According to LAK on r2SCAN geometries, GaAs (F-43m) with Zr on 1.56% of the Ga sites (3.4×10²⁰ cm⁻³) (periodic array of neutral dopants, at the undoped r2SCAN lattice, no spin-orbit coupling) (remark: not checked against measurements) has a Zr-projected weight of the conduction-band edge of 0.0 % and a minority-minus-majority spin splitting of the conduction band minimum (CBM) of 0.002 eV.